First-principles data

Calculations on the [ReOF<sub>5</sub>(H<sub>2</sub>O)] species in an aqueous medium (pentagonal bipyramidal, singlet) with B3LYP-D4/C-PCM with 12 explicit outer waters (remark: a species often fell apart among outer waters) yield an average rhenium–fluorine bond length of 1.914 Å, a mean Re–oxo bond distance of 1.678 Å, an average Re–OH₂ bond length of 2.072 Å, a number of hydrogen bonds donated to outer-sphere water molecules of 2 and a count of accepted hydrogen bonds from outer-sphere water of 1. Calculations on the [ReO<sub>3</sub>F(H<sub>2</sub>O)<sub>2</sub>] species in an aqueous medium (octahedral, singlet) with B3LYP-D4/C-PCM with 12 explicit outer waters yield an average rhenium–fluorine bond length of 1.967 Å, a mean Re–oxo bond distance of 1.724 Å, an average Re–OH₂ bond length of 2.209 Å, a number of hydrogen bonds donated to outer-sphere water molecules of 4 and a count of accepted hydrogen bonds from outer-sphere water of 4.